Calculated properties

According to PBE0-D3(BJ), gaseous [Cu(NEt2)]2 has a μ of 0.09 D, an orbital energy of the HOMO of -5.05 eV, a calculated HOMO–LUMO gap of 3.85 eV, a ZPE correction to the electronic energy of 727.9 kJ mol⁻¹, a standard absolute molar entropy, 298 K of 553 J/(mol K) and an ω of the strongest IR band (harmonic) of 2957 cm-1.

At the ωB97M-V without VV10//ωB97X-D3(BJ) level, gaseous NFCl2 (name: dichlorofluoroamine) shows a dipole moment μ of 0.84 D and an electronic contribution to the mean static polarizability of 6.53 Å^3.

At the scalar-relativistic r2SCAN level, a two-atom system of uncharged F and Hg in free space (lowest electronic state found, positive if the Hg end is positive) shows a μ at 1.2 Å separation of -3.71 D, a μ at 1.3 Å separation of -2.26 D, a μ at 1.4 Å separation of -1.15 D, a μ at 1.5 Å separation of -0.25 D, a μ at 1.6 Å separation of 0.51 D and a μ at 1.8 Å separation of 1.78 D.

At the scalar-relativistic r2SCAN level, a two-atom system of uncharged Tc and Sb in free space (lowest electronic state found, positive if the Sb end is positive) shows a μ at 0.8 Å separation of 1.78 D, a μ at 0.9 Å separation of 1.85 D, a μ at 1 Å separation of 0.49 D, a μ at 1.1 Å separation of 0.55 D, a μ at 1.2 Å separation of 0.39 D and a μ at 1.3 Å separation of 0.74 D.

According to scalar-relativistic r2SCAN, a two-atom system of uncharged V and Kr in free space (lowest electronic state found, positive if the Kr end is positive) has a μ at 0.6 Å separation of 2.81 D, a μ at 0.7 Å separation of 2.16 D, a μ at 0.8 Å separation of 1.61 D, a μ at 0.9 Å separation of 0.69 D, a μ at 1 Å separation of 0.25 D and a μ at 1.1 Å separation of 0.09 D.

At the scalar-relativistic r2SCAN level, a two-atom system of uncharged Ar and Kr in free space (lowest electronic state found, positive if the Kr end is positive) shows a μ at 1.1 Å separation of 0.20 D, a μ at 1.2 Å separation of 0.52 D, a μ at 1.3 Å separation of 0.69 D, a μ at 1.4 Å separation of -0.85 D, a μ at 1.5 Å separation of 0.04 D and a μ at 1.6 Å separation of -0.89 D.

At the PBE0-D3(BJ) level, gaseous InH3(NMe3) shows a μ of 4.31 D, an orbital energy of the HOMO of -7.30 eV, a calculated HOMO–LUMO gap of 6.86 eV, a ZPE correction to the electronic energy of 369.7 kJ mol⁻¹, a standard absolute molar entropy, 298 K of 374 J/(mol K) and an ω of the strongest IR band (harmonic) of 1749 cm-1.

According to PBE0-D3(BJ), gaseous SbH2(NHtBu) has a μ of 0.82 D, an orbital energy of the HOMO of -6.63 eV, a calculated HOMO–LUMO gap of 6.03 eV, a ZPE correction to the electronic energy of 398.6 kJ mol⁻¹, a standard absolute molar entropy, 298 K of 392 J/(mol K) and an ω of the strongest IR band (harmonic) of 1896 cm-1.

At the PBE0-D3(BJ) level, gaseous [B(SiMe3)3]2 (remark: a species has a lower, rearranged form) shows a μ of 0.01 D, an orbital energy of the HOMO of -6.67 eV, a calculated HOMO–LUMO gap of 5.13 eV, a ZPE correction to the electronic energy of 1779.7 kJ mol⁻¹, a standard absolute molar entropy, 298 K of 1094 J/(mol K) and an ω of the strongest IR band (harmonic) of 872 cm-1.

At the ωB97M-V without VV10//ωB97X-D3(BJ) level, gaseous ZnEtBr (name: bromo(ethyl)zinc) shows a dipole moment μ of 2.59 D.

According to ωB97M-V without VV10//ωB97X-D3(BJ), gaseous RuBr4 (name: ruthenium tetrabromide) has a dipole moment μ of 0.00 D.

At the ωB97M-V without VV10//ωB97X-D3(BJ) level, gaseous GeMe(OMe)2 (name: dimethoxo(methyl)germanium) shows a dipole moment μ of 0.99 D.

According to ωB97X-D3(BJ), gaseous triplet PtH2(CH3)2(CO) (remark: a species has a lower, rearranged form; a species is a high-lying triplet, not what would really form) has a μ of 1.33 D.

According to ωB97M-V without VV10//ωB97X-D3(BJ), gaseous WO2H2 (name: dihydridodioxotungsten) has a dipole moment μ of 2.77 D.

According to ωB97X-D3(BJ), gaseous MoH(CH2CHCH2)(SiHCl2)Cp(CO) has a μ of 5.95 D.

At the ωB97M-V without VV10//ωB97X-D3(BJ) level, gaseous SnH2(C2H4) (name: (ethylene)dihydridotin) shows a dipole moment μ of 2.18 D.